Computed values

r2SCAN+rVV10 run on IrSbTe4 (P2_1/c) finished: mean atomic volume = 28.9 Å³ per atom